Computed values

| compound | case | theory | remark | energy of the transition state less that on the clean surface, both relative to the gas [eV] |
|---|---|---|---|---|
| *Rh(CH$_2$CHCH$_2$)(CO)$_2$ → *Rh(CH$_2$CHCH)(CO)$_2$ + *H on NH*-precovered Rh(211), 7.5 NH* nm⁻² | lateral cell area: 1.07 nm² | r²SCAN+rVV10//rev-vdW-DF2 | the same calculation in rev-vdW-DF2 missed its lab check on clean surfaces' barriers; the layer rearranges into a higher form than its reference, and a lower one may exist; the slab's lower magnetic state isn't used; it binds differently on the clean surface | 2.86 |
| reaction Ir(C2H4)2(acac)* → Ir(C2H4)2* + acac* on Ir(111) precovered with 7.4 Si per nm² | 1.61 nm² cell, acac: acetylacetonate | optB88-vdW//rev-vdW-DF2 | the same calculation in rev-vdW-DF2 missed its lab check on clean surfaces' barriers; the clean surface's value is doubtful | -0.87 |
| reaction CH$_3$OH* → CH$_3$* + OH* on Ru(10$\bar{1}$5) precovered with 0.6 cymene per nm² | 1.69 nm² cell, cymene: p-cymene | RPBE//rev-vdW-DF2 | the search may have missed a lower arrangement of the layer; the clean surface was searched harder than the layer; the clean surface's cell may differ in width | 0.34 |
| reaction MoCp2Cl2* → Mo(cyclo[CCHCHCHCH])CpCl2* + H* on Mo(110) precovered with 6.8 Cl per nm² | lateral cell area: 1.75 nm² | rev-vdW-DF2 | this method missed its lab check on clean surfaces' barriers; it binds differently on the clean surface | 1.68 |
| the reaction SiH3CH3* → CH3* + SiH3* on Ni/Si-terminated NiSi(111) precovered with 5.2 CH3 per nm² | 1.16 nm² cell | r²SCAN+rVV10//rev-vdW-DF2 | the same calculation in rev-vdW-DF2 missed its lab check on clean surfaces' barriers; the barrier may be too high, as the path starts above the reactants' lowest state; the layer rearranges into a higher form than its reference, and a lower one may exist; the clean surface was searched harder than the layer; it binds differently on the clean surface | 0.41 |